Calculations on BaAlInPo4 in P4222 with r2SCAN yield an atomic volume of 40 Å3/atom.

With PBEsol, we obtain for Ba2ScTaO6 in P4/mmm (-0.5% uniaxial strain along [001]) an elastic strain energy of 0.312 meV/atom and a σ_uniaxial (tensile > 0) of -1.244 GPa.